DFT results

additional Ar atom in a-Ti37Al27C36, in one cell, at the highest saddle of the easiest endless path, with nearby atoms Ti 2.30, C 2.48, Al 2.56, Ti 2.63 Å away by r2SCAN (remark: a learned potential made the glass) -> Bader charge of Ar -0.20 e, rough partial volume of Ar 22.9 Å³, largest displacement of a host atom (one of Al) 1.60 Å
TiSi2 (Fddd), Ar trapped at a vacancy of Si, Ar next to 5 Ti and 9 Si by r2SCAN -> Bader charge of Ar -0.26 e, Bader volume of Ar 15.4 Å³
TiAl3 (I4/mmm), Ar trapped at a vacancy of Al, the lowest of the inequivalent Al sites, Ar next to 4 Ti and 8 Al by r2SCAN -> Bader charge of Ar -0.32 e, Bader volume of Ar 16.7 Å³